DFT results

We ran r²SCAN on the crystalline W₃YN₄/Al₂O₃ interface (remark: a learned potential made the glass; this method failed its lab check) and found that its effective work function is 3.602 eV. When the InAs/CdSe interface on CdSe(110) is calculated with HSE06 with spin–orbit coupling, the valence-band offset (InAs minus CdSe) is 0.828 eV, the calculated band gap Eg of InAs is 0.244 eV and the calculated band gap Eg of CdSe is 1.387 eV. We ran r²SCAN+rVV10 on Pm-3m NbIr3(111) on P42/mmc PtS(112) and found that its minimum distance across the interface d_min is 2.29 angstrom and its interface dipole Δ is 0.22 eV. We ran r²SCAN+rVV10 on the Ta₃B₂ (110) [P4/mbm]/YScO₃ (100) [Pnma] interface (remark: this method failed a lab check: work of separation) and found that its W_sep is 2.23 J/m^2. We ran r²SCAN+rVV10 on Pm-3m RbCaF3(110) on F-43m GaSb(110) and found that its W_sep is 0.78 J/m^2, its minimum distance across the interface d_min is 1.98 angstrom and its interface dipole Δ is -0.73 eV. When I4/mmm NbPd3(112) on Fm-3m YH2(111) is calculated with r²SCAN+rVV10, the W_sep is 2.48 J/m^2, the minimum distance across the interface d_min is 1.90 angstrom and the contact potential difference Φ(NbPd₃) − Φ(YH₂) is 2.03 eV. We ran r²SCAN+rVV10 on CuAlSe₂ (101) [I4̄2d] on AgGaS₂ (101) [I4̄2d] (remark: not checked against measurements) and found that its valence-band offset (CuAlSe₂ minus AgGaS₂) is 0.79 eV and its conduction-band offset (CuAlSe₂ minus AgGaS₂) is 0.73 eV. When TiAl3 on GaN(000-1) is calculated with r²SCAN with HSE06 band edges (remark: this method failed its lab check), the n-type barrier height is 0.22 eV and the p-type barrier height is 2.93 eV. We ran r²SCAN+rVV10 with HSE06 band edges on P42/n Hf3Ge(110) on R3m MoS2(0001) (remark: this method failed a lab check: a barrier's change between two metals on one substrate) and found that its n-type barrier height is 0.63 eV and its p-type barrier height is 0.78 eV. We ran r²SCAN on Ga in place of Si at the interface of CaF2 on Si(111) (0.49×10¹⁴ per cm²) (remark: a nearly equal site gives another shift; includes band bending; an idealized interface; this method failed its lab check) and found that its ΔV_dopant (electron energy, CaF₂ − Si) is 0.31 eV. We ran r²SCAN+rVV10 on F-43m AlAs(110) on I4/mmm RbAgO(100) and found that its W_sep is 0.90 J/m^2, its minimum distance across the interface d_min is 1.75 angstrom and its interface dipole Δ is 2.73 eV. We ran r²SCAN+rVV10 on the BaTiO₃ (100) [P4mm]/Ba₂PdF₆ (100) [Cmce] interface and found that its minimum distance across the interface d_min is 2.02 angstrom. We ran r²SCAN+rVV10 on the Ta₂O₅ (100) [C2/c]/Ru (0001) [P6₃/mmc] interface (remark: an idealized interface; this method failed its lab check) and found that its inverse interfacial capacitance density at fixed ionic positions is -1.8 m²/F and its extra SiO₂-equivalent thickness with electronic screening only is -0.6 angstrom. We ran r²SCAN+rVV10 on the LiOH (001) [P4/nmm]/Si (100) [Fd3̄m] interface and found that its W_sep is 0.20 J/m^2, its minimum distance across the interface d_min is 2.48 angstrom and its interface dipole Δ is -0.78 eV. We ran r²SCAN+rVV10 with HSE06 band edges on the TaRu (111) [P4/mmm]/Rb₂PtC₂ (101̄0) [P3̄m1] interface (remark: this method failed a lab check: a barrier's change between two metals on one substrate) and found that its n-type barrier height is -0.07 eV and its p-type barrier height is 1.56 eV. When the W (110)–Al-terminated 211 MAX-structured Ti₂AlN (0001) interface is calculated with r²SCAN+rVV10, the W_sep is 4.84 J/m^2, the work of adhesion Wad (at most 2γ_metal) is 4.84 J/m^2, the contact angle (CA) is 76 degrees and the interlayer distance at the interface is 2.17 angstrom.